According to rev-vdW-DF2//r2SCAN+rVV10, the reaction O-H* + Ru(tmm)(CO)3 → O-Ru(CO)3(tmm·H)* (Ru(tmm)(CO)3 = tricarbonyl(trimethylenemethane)ruthenium) at a full inhibitor layer of bis(dimethylamino)dimethylsilane (bound by SiMe2(NMe2)2 + H* → SiC4H12N* + C2H7N; 2.3 per nm²) on hydroxylated monoclinic ZrO2(-111), with 4.5 bridging OH per nm² (1.33 nm² cell) (remark: not checked against measurements; from a constrained structure, not a true saddle; other bonds change too; the reference layer relaxed to a lower form) has a transition-state energy relative to the separated reactants of 4.30 eV, an Ea from the adsorbed state of 4.62 eV and a shift of the transition-state energy by the inhibitor, inhibited less uninhibited surface, each at its best site of 3.91 eV.
According to PBE0-D3(BJ)//ωB97X-D3(BJ), the gas-phase dissociative electron attachment e⁻ + RhMeF2 → RhF2 + CH3⁻ (remark: not checked against measurements) has a thermodynamic energy threshold E_thr at 0 K of 1.90 eV.